Computed values

compound; space group; system; method; result
molybdomenite (PbSeO3); -; (001) biaxial strain, ε = -0.8%; rVV10; "energy relative to the unstrained cell 0.883 meV/atom; mean in-plane stress, positive in tension -1.075 GPa"
ZnSnO3; C2/m; +2.4% uniaxial strain along [010]; PBEsol; "energy relative to the unstrained cell 4.696 meV/atom; uniaxial stress, positive in tension 5.110 GPa"
WMoO6; Fm-3m, cubic; +2.4% (001) biaxial strain, out-of-plane dimension fixed; r2SCAN; "energy relative to the unstrained cell 27.83 meV/atom; mean in-plane stress, positive in tension 13.35 GPa"
defect chalcopyrite ZnGa2S4; I-4, tetragonal; +1% [100] uniaxial strain; PET-OMAD-S (machine-learned potential); "energy relative to the unstrained cell 0.311 meV/atom; uniaxial stress, positive in tension 0.490 GPa"
YScTa2O8; P2; +1% biaxial strain in the (001) plane; PBEsol; "energy relative to the unstrained cell 1.677 meV/atom; mean in-plane stress, positive in tension 2.506 GPa"
In3GaS6; R3, rhombohedral; (0001) biaxial strain, ε = +1.5%; PBEsol; "energy relative to the unstrained cell 4.248 meV/atom; mean in-plane stress, positive in tension 2.319 GPa"
CaCdO2; P4/mmm, tetragonal; (001) biaxial strain, ε = +2.4%; PBE; "energy relative to the unstrained cell 9.200 meV/atom; mean in-plane stress, positive in tension 4.277 GPa"
TaNbFe4In2; R-3m, rhombohedral; +2.4% (0001) biaxial strain, out-of-plane dimension fixed; revPBE; "energy relative to the unstrained cell 22.52 meV/atom; mean in-plane stress, positive in tension 9.332 GPa"
SnGe; P3m1, trigonal; -2.4% [0001] uniaxial strain; GFN1-xTB (tight binding); "energy relative to the unstrained cell 4.258 meV/atom; uniaxial stress, positive in tension -1.778 GPa"
Ge3Si; P3m1, trigonal; +1.5% (0001) biaxial strain, out-of-plane dimension fixed; Tersoff (force field); "energy relative to the unstrained cell 6.167 meV/atom; mean in-plane stress, positive in tension 2.905 GPa"
Sn2NBr; -; 2D sheet, in-plane uniaxial ε = +1.6%, ⊥ shortest lattice translation; PBE; "energy relative to the unstrained cell 0.462 meV/atom; uniaxial stress, positive in tension 0.545 N/m"
cubic NaTaO3; Pm-3m, cubic; (001) biaxial strain, ε = +3%; r2SCAN; "energy relative to the unstrained cell 32.90 meV/atom; mean in-plane stress, positive in tension 13.57 GPa"
HfMn6Sn6; P6/mmm; +1.5% biaxial strain in the (0001) plane, other dimensions held; PET-OMat-S (machine-learned potential); "energy relative to the unstrained cell 5.599 meV/atom; mean in-plane stress, positive in tension 3.269 GPa"
Pt4Au3; R3m; +1% uniaxial strain along [0001]; EAM (force field); "energy relative to the unstrained cell 0.759 meV/atom; uniaxial stress, positive in tension 1.438 GPa"
Ta2Ru2Ni3Si8; R3m; +1.5% biaxial strain in the (0001) plane, other dimensions held; MACE-MPA-0 (machine-learned potential); "energy relative to the unstrained cell 6.438 meV/atom; mean in-plane stress, positive in tension 4.404 GPa"
Sc3GaO6; R3, rhombohedral; (11-20) biaxial strain, ε = -3%; PBEsol; "energy relative to the unstrained cell 19.57 meV/atom; mean in-plane stress, positive in tension -9.467 GPa"